Calculated properties

Within transition-state theory on optB88-vdW//r²SCAN+rVV10, CF3C2H4SH adsorbed on amorphous SiO2 with 4.1 OH per 100 Å² of surface (lateral cell area: 1.45 nm²) (remark: not checked against measurements; one patch of a glass that a learned potential made; the slab has a lower form) is found to have an Arrhenius desorption activation energy of the intact molecule at 250 °C of 0.84 eV, a log10 of the rate coefficient for molecular desorption in s⁻¹ at 150 °C of 7.3, a log10 of the rate coefficient for molecular desorption in s⁻¹ at 250 °C of 9.2, a log10 of the rate coefficient for molecular desorption in s⁻¹ at 350 °C of 10.5 and a log10 of the rate coefficient for molecular desorption in s⁻¹ at 450 °C of 11.4.